DFT results

amorphous In-Ga-Zn oxide (In:Ga:Zn = 5:1:3), O atom (bonded to 3 In; 3.19 Å from the defect) at interstitial H (charge -1; as a hydroxyl; nearest metals Zn at 2.4 Å, Ga at 2.5 Å, In at 2.6 Å, In at 2.7 Å and In at 2.8 Å) | LAK on r2SCAN geometries (remark: such values missed their lab check; a learned potential made the glass; metals trap two of the electrons, and in HSE06 such forms are almost never as stable as charge +1) | C_Q(¹⁷O) 4.97 MHz